Simulation summary

Formula & Space group & Theory & Result \\
\hline
monoclinic Mg2O(SO4) & C2/m & r²SCAN & hydrostatic pressure coefficient of the energy gap 8.0 meV/GPa; theoretical band-gap deformation potential dE_g/d ln V -0.41 eV; theoretical direct-gap volume deformation potential aV -0.44 eV; B 52.1 GPa \\
triclinic Li5Ca9(BO3)7F2 & P1 & r²SCAN & hydrostatic pressure coefficient of the energy gap 61.1 meV/GPa; theoretical band-gap deformation potential dE_g/d ln V -5.36 eV; theoretical direct-gap volume deformation potential aV -5.36 eV; B 87.7 GPa \\
monoclinic AgAs2O6 & C2/m & r²SCAN & hydrostatic pressure coefficient of the energy gap -5.5 meV/GPa; theoretical band-gap deformation potential dE_g/d ln V 0.68 eV; theoretical direct-gap volume deformation potential aV 0.35 eV; fractional change in magnetic moment per fractional change in volume -0.47; B 124 GPa \\
Gd3Si2S8Br & C2/c & r²SCAN & hydrostatic pressure coefficient of the energy gap 35.9 meV/GPa; theoretical band-gap deformation potential dE_g/d ln V -1.93 eV; theoretical direct-gap volume deformation potential aV -2.06 eV; fractional change in magnetic moment per fractional change in volume 0.01; B 53.8 GPa \\
monoclinic Ca2CuF8 & C2/m & r²SCAN & hydrostatic pressure coefficient of the energy gap -5.6 meV/GPa; theoretical band-gap deformation potential dE_g/d ln V 0.40 eV; theoretical direct-gap volume deformation potential aV 0.26 eV; fractional change in magnetic moment per fractional change in volume 0.03; B 70.9 GPa \\
hexagonal KZn(CO3)F & P-6c2 & r²SCAN & hydrostatic pressure coefficient of the energy gap 26.7 meV/GPa; theoretical band-gap deformation potential dE_g/d ln V -1.66 eV; theoretical direct-gap volume deformation potential aV -1.66 eV; B 62.1 GPa \\
orthorhombic caesium tetrafluoroborate & Pnma & r²SCAN & hydrostatic pressure coefficient of the energy gap 245 meV/GPa; theoretical band-gap deformation potential dE_g/d ln V -3.97 eV; theoretical direct-gap volume deformation potential aV -4.40 eV; B 16.2 GPa \\
triclinic Rb2(C6HO4Cl2)2(C6H2O4Cl2)·6H2O & P-1 & r2SCAN+rVV10 & hydrostatic pressure coefficient of the energy gap 49.3 meV/GPa; theoretical band-gap deformation potential dE_g/d ln V -1.03 eV; theoretical direct-gap volume deformation potential aV -1.03 eV; B 20.9 GPa \\
Ba2Ag2CuMgF14 & C2/c & r²SCAN & hydrostatic pressure coefficient of the energy gap -8.2 meV/GPa; theoretical band-gap deformation potential dE_g/d ln V 0.51 eV; theoretical direct-gap volume deformation potential aV 0.51 eV; fractional change in magnetic moment per fractional change in volume 0.04; B 62.3 GPa \\
rhombohedral AuGaO2 & R-3m & r²SCAN & hydrostatic pressure coefficient of the energy gap 11.3 meV/GPa; theoretical band-gap deformation potential dE_g/d ln V -1.96 eV; theoretical direct-gap volume deformation potential aV -4.55 eV; B 173 GPa \\
orthorhombic KLiZnP2O7 & Pmc2_1 & r²SCAN & hydrostatic pressure coefficient of the energy gap 56.3 meV/GPa; theoretical band-gap deformation potential dE_g/d ln V -2.46 eV; theoretical direct-gap volume deformation potential aV -3.03 eV; B 43.6 GPa \\
triclinic C18H38Cl4CrO4Zn2 & P-1 & r2SCAN+rVV10 & hydrostatic pressure coefficient of the energy gap -90.9 meV/GPa; theoretical band-gap deformation potential dE_g/d ln V 1.10 eV; theoretical direct-gap volume deformation potential aV 1.02 eV; fractional change in magnetic moment per fractional change in volume 0.05; B 12.1 GPa \\